| Compound | Symmetry | Case | Functional | Remark | Result |
|---|---|---|---|---|---|
| 4H-silicon carbide | #186 | nearest-neighbor Al_Si–Al_Si pair, 4H polytype, charge 0, spin 1, on the quasi-cubic site of Si and the quasi-cubic site of Si, about Cs symmetry, nucleus: Si with 4 C at 1.86 to 1.90 Å, 3.75 Å from the atom with the most spin | PBEsol on HSE06 geometries | the ground state is unsure; probably depends on the cell's size; the isotropic part lacks core polarization | ²⁹Si a_iso 4.85 MHz; axial spin-dipolar term b of the ²⁹Si A-tensor (A∥ = a_iso + 2b) -0.21 MHz |
| MFM capacitor at 0 V (ferroelectric: Pca21 Hf₀.₅Zr₀.₅O₂ (111), both electrodes: Ir (111)) | - | 6 cation planes thick, ordered alloy, fcc Ir strained to fit the film, abrupt single-domain model, polarization counted from cubic fluorite, with 1/2 O added and 1/2 H added for each outermost cation at its top interface, polarized toward the top interface | LDA on r2SCAN+rVV10 geometries | not checked against measurements | out-of-plane internal field E_int in the film (positive if parallel to the polarization) 4.2 MV/cm |
| reaction SiHF₂(SiH₃) + HOCl → HCl + SiF₂(OH)(SiH₃) in aqueous solution | - | purely implicit solvation in pure water, undissociated molecules at 1 M | ωB97M-V/SMD//B3LYP-D4 | checked against only a few measurements | reaction Gibbs energy ΔrG at 25 °C -370.1 kJ/mol; electronic reaction energy -375.6 kJ/mol |
| a shorted capacitor of wurtzite Al0.67Sc0.33N (0001) between Pt(111) electrodes | - | 8 cation planes thick, ordered alloy with zigzag chains of the rarer cation, fcc Pt strained to fit the film, abrupt single-domain model, with Ti in place of the metal of the electrode's first plane at its top interface, polarized toward the top interface | r2SCAN+rVV10 | not checked against measurements | mean out-of-plane polar shift between the cation and anion sublattices in the bulk 0.50 Å |
| additional B atom in a-Ta₄N₅ | - | in one cell, at the most stable site, with nearby atoms N 1.46, Ta 2.15, Ta 2.22, Ta 2.29, Ta 2.30 Å away | r²SCAN | a learned potential made the glass | partial charge on boron from Bader analysis -0.24 e; approximate partial atomic volume of boron 5.5 Å³; maximum host-atom displacement (Ta atom) 0.34 Å |
| β-Si3N4 | P63/m | interstitial O next to interstitial O, net spin 1 μB at charge -1 and 0 μB at charge -2 | r2SCAN + one-dimensional multiphonon theory with HSE06 coupling | from an extrapolated curve; other routes probably dominate; near or past the s-wave limit, so it only shows fast capture; such values missed their lab check badly, and real capture can be far faster | direct NMP hole capture cross section, 300 K, charge state -2 7.5e-14 cm² |
| α-alumina | - | nearest-neighbor Mg_Al–C_Al pair, ground-state configuration in each charge state | r²SCAN | not checked against measurements | defect relaxation volume in charge state -1 at EF = E_VBM 3.7 Å³; relaxation volume at charge -1, Fermi level at the bottom of the conduction band -4.3 Å³ |
| rutile SnO2 | P42/mnm | Cu on Sn's site, charge 0, spin 3/2, about C2v symmetry | r2SCAN on HSE06 geometries | the ground state is unsure | total spin population on the Cu atoms 1.03 electrons; total spin population on the O atoms 1.98 electrons; total spin population on the Sn atoms -0.02 electrons |
| HfAl₂O₅ (amorphous) | - | reaction Al-O + H2 → Al-H + H-O of one molecule with one Al-O bond, reactant geometry, molecule beside one Al–O bond (1.8 Å) picked for low saddle-point energy, attacked Al bound to 4 O, leaving O shared by 3 Al, angles of 120° and 131° with this bond | r2SCAN+rVV10 | a learned potential made the glass; other bonds change too | Bader charge on the attacked Al atom 2.48 e; net atomic charge of the leaving O from Bader analysis -1.66 e; q_Bader(attacking H of the molecule) -0.17 e; QTAIM charge of the transferred H atom 0.14 e |
| the aqueous cleavage of the In-O bond of InF2(H2O)-OIn(OH)2(H2O) (a cluster model of In2O3) by water | - | 3 further explicit waters, in pure water, hydrolysis | r2SCAN-D4/SMD//B3LYP-D4 | this method missed its lab check; includes the metal's uptake of water; the metal may hold too few waters; forms with a further bridge, which can be much lower, were left out | ΔGRC relative to isolated reactants (T = 25 °C) -89.7 kJ/mol; transition-state Gibbs energy with respect to the separated reactants (In–O scission, 25 °C) -48.8 kJ/mol; ΔG(separated reactants → product complex) at 25 °C -59.8 kJ/mol |
| detachment of the CCHCHCHCH ring from Ru(cyclo[CCHCHCHCH])(CH₃)(CO)₂* on Ru(0001), with the ring and Ru(CH₃)(CO)₂ both remaining adsorbed | - | - | harmonic transition-state theory on r2SCAN+rVV10//rev-vdW-DF2 | the same calculation in rev-vdW-DF2 missed its lab check on barriers; a ligand is bound by another atom than usual; an adsorbate's ring lies on the surface, and has nearly left its metal | log10 of the rate constant of the forward reaction in s⁻¹ at 200 °C 2.2; log10 of the rate constant of the forward reaction in s⁻¹ at 300 °C 4.0; log10 of the rate constant of the forward reaction in s⁻¹ at 400 °C 5.4 |
| elementary step CH₃CNCH₃* → CH₃CNCH₂* + H* on the Al/Cu-terminated θ-CuAl₂(101) surface | - | - | r2SCAN+rVV10//rev-vdW-DF2 | the same calculation in rev-vdW-DF2 missed its lab check | activation energy from the adsorbed reactant 1.13 eV |